Calculations on Cu2La2Br [P-6m2, No. 187] with DFT (r2SCAN) yield a density of 6.18 g/cm³, an energy above competing phases of -41 meV/atom, a cohesive energy of 4.18 eV/atom and a states at Fermi level of 0.62 per eV per atom.